{"formula": "*CH₃CHCHN(CH₂)CH₂ → *CH₂CHCHN(CH₂)CH₂ + *H on NiSi₂(111) (Si-terminated)", "xc": "rev-vdW-DF2", "remark": "this method missed its lab check", "activation barrier from the adsorbed reactant [eV]": 1.22}
{"formula": "SiH₂OCH₃* dissociation to CH₃O* + SiH₂* on TaSi₂(101̄2)-Si", "xc": "r2SCAN+rVV10//rev-vdW-DF2", "remark": "the same calculation in rev-vdW-DF2 missed its lab check; the surface itself rearranges", "activation barrier from the adsorbed reactant [eV]": 0.20}
{"formula": "breakup of surface-bound TiNBr₂ into surface-bound TiBr₂ and N fragments on (100)-oriented, N/Ti-terminated TiN", "xc": "rev-vdW-DF2", "remark": "this method missed its lab check", "activation barrier from the adsorbed reactant [eV]": 2.86}
{"formula": "decomposition of surface-bound HN(CH₃)₂ to surface-bound CH₃NHCH₂ and hydrogen adatom on W(110)", "xc": "rev-vdW-DF2", "remark": "this method missed its lab check", "activation barrier from the adsorbed reactant [eV]": 0.60, "energy of the transition state relative to the gas-phase reactant [eV]": -0.81}